Computed values

rev-vdW-DF2 run on Pt(111) (clean surface), ordered monolayer of the phosphonic acid C12H11O3P (R-PO(OH)2 → RPO3H* + ½ H2, R = biphenyl-4-yl), 5 molecules/nm², 2 per cell (remark: this kind of calculation missed its lab check; includes a rearrangement of the surface) finished: monolayer thickness (from the uncoated surface's top atom to the molecules', not counting H) = 11.7 Å
rev-vdW-DF2 run on bare Al(111), ordered monolayer of the phosphonic acid C6H7O3P (R-PO(OH)2 → RPO3* + H2, R = phenyl), 3.63 molecules per nm², 1 per cell (remark: this kind of calculation missed its lab check) finished: monolayer thickness (from the uncoated surface's top atom to the molecules', not counting H) = 7.0 Å